DFT results

At the PBEsol ΔSCF on r²SCAN+rVV10 geometries level, a C atom (in C4H10NSi; bonded to 2 H and Si, and to 2 Ti of the surface) of reacted SiMe2(NMe2)2 (split into C4H10NSi (on Ti), 2 × H (on Ti) and C2H6N (on Ti)) on bare Ti(0001) (coverage 0.84 per nm²) (remark: not checked against measurements; other products may be lower) shows an E$_{B}$(C 1s) + Φ(adsorbate-free surface) − E$_{B}$(C 1s, C bonded to 3 H and Si in SiMe2(NMe2)2 gas) of -1.28 eV.
According to r²SCAN-D4/SMD//B3LYP-D4, the reaction of the SiGe model cluster Si(GeH$_{3}$)$_{3}$-GeH$_{3}$ with OH⁻ and N(CH$_{3}$)$_{4}$⁺ in water that breaks the Si–Ge bond (reactants plus 3 explicit H2O, preformed etchant complex conc. 1 M, associative mechanism) (remark: this method missed its lab check; ωB97M-V's barriers for Ge and SiGe are far above those from measured etch rates) has an activation free energy at 25 °C (largest rise from the reactants or any earlier minimum) of 59.9 kJ mol⁻¹ and a per-bond log10 TST rate (rate in s⁻¹) for 1 M preassociated etchant at T = 25 °C of 2.3.